Simulation summary

Crystal; Symmetry; Method; Shear modulus G [GPa]; Tensile modulus [GPa]; Negative ratio of transverse to axial strain; Density [g/cm³]; Modulus of hydrostatic compression [GPa]; A_U
hexagonal Sr3AsP2; P-62m, no. 189; r²SCAN+rVV10; 27.9; 70.0; 0.25; 3.81; 47.5; 0.04